Q: What does r2SCAN ΔSCF on r2SCAN+rVV10 geometries give for a surface Ga atom (bonded to H and 3 O; 0.2 Å above the adsorbate-free surface's top heavy atom) beside reacted SiH3(NiPr2) (split into C6H16NSi (on Ga and O) and H (on Ga)) on bare (010)-oriented β-Ga2O3 surface (θ = 0.73 nm⁻²) (remark: its lab check passed, but had no case like this; the surface is metastable, as it has a lower form; its calibration, in a metal, may not carry over; other products may be lower)?
A: The Ga 2p3/2 core-level binding energy (CLBE, from the surface's pre-adsorption vacuum level, aligned to one measured peak) is 1122.93 eV.

Task: estimate the r2SCAN ΔSCF on r2SCAN+rVV10 geometries result for a surface Ga atom (bonded to 3 N, and to O of the adsorbate; 0.1 Å above the adsorbate-free surface's top heavy atom) beside reacted RuO4 (split into O3Ru (on Ga and N) and O (on Ga)) on bare, unpassivated (10-10) GaN (θ = 1.01 nm⁻²) (remark: its lab check passed, but had no case like this; its calibration, in a metal, may not carry over; other products may be lower; less sure, as electrons probably drifted into a level that the hole pulls down).
Answer: Ga 2p3/2 core-level binding energy (CLBE, from the surface's pre-adsorption vacuum level, aligned to one measured peak) 1122.36 eV